Compound	Space group	Case	Functional	E_surf [J/m2]
In4PAsSb2(11-20) slab	P3m1	6.6 Å film	DFT (PBEsol)	0.4